As4Ge2K3Rb (Cm), uniaxially strained by -2% along [100] / DFT-PBEsol (remark: without LO-TO splitting) / highest-frequency Γ mode without LO–TO splitting 270 cm^-1
Cu2InO2ScTe2 (P4mm), at a pressure of 10 GPa / DFT-PBEsol (remark: without LO-TO splitting) / highest-frequency Γ mode without LO–TO splitting 547 cm^-1
Cu2RuW (I-4m2) / DFT-PBEsol (remark: without LO-TO splitting) / highest-frequency Γ mode without LO–TO splitting 247 cm^-1
CaScCu2Pb2 (P-3m1) / DFT-r2SCAN (remark: without LO-TO splitting) / highest-frequency Γ mode without LO–TO splitting 207 cm^-1
HfO8SiZr2 (I-42m), at a pressure of 20 GPa / DFT-PBEsol (remark: without LO-TO splitting) / highest-frequency Γ mode without LO–TO splitting 892 cm^-1
Sn6SiO8 (F-43m) / DFT-PBEsol (remark: without LO-TO splitting) / highest-frequency Γ mode without LO–TO splitting 828 cm^-1
Ni2TeY2 (P-6m2), -2% (0001) biaxial strain / DFT-PBEsol (remark: without LO-TO splitting) / highest-frequency Γ mode without LO–TO splitting 293 cm^-1
AlGaTe3 (P2_1/m) / DFT (LDA) (remark: without LO-TO splitting) / highest-frequency Γ mode without LO–TO splitting 298 cm^-1
zinc aluminum selenide (I-42m) / DFT-r2SCAN (remark: without LO-TO splitting) / highest-frequency Γ mode without LO–TO splitting 408 cm^-1
AgAl2CuS2Te2 (C2) / DFT-PBEsol (remark: without LO-TO splitting) / highest-frequency Γ mode without LO–TO splitting 394 cm^-1
Al2AuPt (Fm-3m) / DFT-PBEsol (remark: without LO-TO splitting) / highest-frequency Γ mode without LO–TO splitting 267 cm^-1
YCo2P2 (I4/mmm) / SevenNet-l3i5 (machine-learned potential) (remark: without LO-TO splitting) / highest-frequency Γ mode without LO–TO splitting 370 cm^-1
CdF2I2Rb2 (I4/mmm) / SevenNet-0 (machine-learned potential) (remark: without LO-TO splitting) / highest-frequency Γ mode without LO–TO splitting 187 cm^-1
Ba2ClP (R-3m) / DFT-PBEsol (remark: without LO-TO splitting) / highest-frequency Γ mode without LO–TO splitting 222 cm^-1
CHfZr (P3m1) / PET-OMAD-S (machine-learned potential) (remark: without LO-TO splitting) / highest-frequency Γ mode without LO–TO splitting 583 cm^-1
As4Pb3 (P-43m) / PET-OMAD-S (machine-learned potential) (remark: without LO-TO splitting) / highest-frequency Γ mode without LO–TO splitting 131 cm^-1